First-principles data

amorphous HfO2 surface with an OH density of 6.7 nm⁻², reaction [C7H7N]H* + Hf(NMe2)4 → [C7H7N]Hf(NMe2)3* + HNMe2 (Hf(NMe2)4 = tetrakis(dimethylamido)hafnium) at a full inhibitor layer of p-toluidine (bound by toluidine + OH* → C7H8N* + H2O; 4.2 per nm²), less one molecule per cell,, supercell area of 1.19 nm²; rev-vdW-DF2//r2SCAN+rVV10 (remark: not checked against measurements; one patch of a glass that a learned potential made; other bonds change too); reaction energy from the separated reactants to the adsorbed products 1.01 eV; reaction energy from the separated reactants to the separated products 0.16 eV
clean TiN(100) surface, W(CO)6 adsorbed on a full inhibitor layer of aniline (bound by aniline → C6H6N* + ½ H2; 4.5 per nm²), supercell area of 1.78 nm²; rev-vdW-DF2//r2SCAN+rVV10 (remark: not checked against measurements; its electronic state is in doubt); adsorption energy of the intact molecule, negative when bound -0.24 eV
bare copper(111), reaction TiI4 → TiI3* + I*, supercell area of 0.88 nm²; r2SCAN+rVV10 (remark: this method missed its lab check on barriers); activation barrier relative to the adsorbed state 0.19 eV; TS energy relative to separated reactants -3.04 eV
bare ruthenium(0001), reaction MeSO3H → CH3O3S* + H* (by C-H scission; MeSO3H = methanesulfonic acid), supercell area of 1.01 nm²; RPBE//r2SCAN+rVV10 (remark: not checked against measurements); ΔE_rxn (separated reactants → adsorbed products, surface annealed) -0.13 eV
bare tungsten(110), (cyclopentadienyl)tris(dimethylamido)hafnium adsorbed on a full inhibitor layer of 1-octanethiol (bound by OctSH → C8H17S* + ½ H2; 6.1 per nm²), supercell area of 1.48 nm²; r2SCAN+rVV10; minimum H(molecule)–C(inhibitor) distance 2.70 angstrom; height of the precursor Hf atom above the topmost heavy atom of the undisturbed layer 4.3 angstrom; sum of the Bader net atomic charges over the adsorbed molecule 0.01 e
amorphous SiO2 with 4.1 OH per nm², reaction O-H* + Ru(acac)2(CO)2 → O-Ru(acac)(CO)2* + Hacac (Ru(acac)2(CO)2 = bis(acetylacetonato)dicarbonylruthenium) at a full inhibitor layer of bis(dimethylamino)dimethylsilane (bound by SiMe2(NMe2)2 + H* → SiC4H12N* + C2H7N; 2.1 per nm²), 1.45 nm² cell; HSE06-D3(BJ)//r2SCAN+rVV10 (remark: not checked against measurements; one patch of a glass that a learned potential made; the slab has a lower form; the top may be a constrained point on the way into the layer); TS energy relative to separated reactants 1.36 eV; ΔE_TS, inhibited minus uninhibited surface, each at its best site 1.76 eV